Calculated properties

P diffusion along the (21-31) twin boundary in hcp Ru
functional: RPBE
remark: the same calculation in r2SCAN missed its lab check
E$_m$ of the P interstitial/interstitialcy along [-12-1-3]: 1.38 eV
migration barrier of the P interstitial or interstitialcy (in the plane, perpendicular to [-12-1-3]): 2.04 eV